Computed values

Crystal & Symmetry & System & Theory & Result \\
\hline
Al$_7$ZnBa$_2$ & P-4m2, no. 115 & neutral vacant Ba site (VBa), supercell of 40 atoms & PBEsol & density of states within about 0.4 eV of the Fermi energy 0.349 states/eV per atom \\
tetragonal Rh$_2$NiO$_4$ & - & - & PBEsol & density of states within about 0.4 eV of the Fermi energy 0.605 states/eV per atom; spin polarization near the Fermi level -65.19 %; maximum local spin moment 1.267 μ_B \\
Al$_5$Ti$_2$ & P-1, no. 2 & - & PBEsol & density of states within about 0.4 eV of the Fermi energy 0.604 states/eV per atom \\
PdHf$_2$ & Fd-3m, no. 227 & - & vdW-DF & density of states within about 0.4 eV of the Fermi energy 1.110 states/eV per atom \\
CuPt$_7$ & Fm-3m, no. 225 & substitutional Ga impurity at the Cu site (GaCu), site fraction 1/4 & PBEsol & density of states within about 0.4 eV of the Fermi energy 1.075 states/eV per atom \\
GaAu$_2$Ba$_5$ & Fmmm, no. 69 & substitutional Cu impurity at the Au site (CuAu), site fraction 1/8 & vdW-DF-C09 & density of states within about 0.4 eV of the Fermi energy 0.942 states/eV per atom \\
Mo$_3$TaS$_6$Se$_2$ & P-6m2, no. 187 & substitutional Cl impurity at the S site (ClS) (site 3 of 3), site fraction 1/18 & r²SCAN+D3(BJ) & density of states within about 0.4 eV of the Fermi energy 0.344 states/eV per atom \\
CoMn$_2$Ge & P4/mmm, no. 123 & substitutional As impurity at the Ge site (AsGe), site fraction 1/8 & r²SCAN & density of states within about 0.4 eV of the Fermi energy 0.611 states/eV per atom; spin polarization near the Fermi level -21.32 %; total magnetization of the cell 55.4 μ_B; maximum local spin moment 2.844 μ_B \\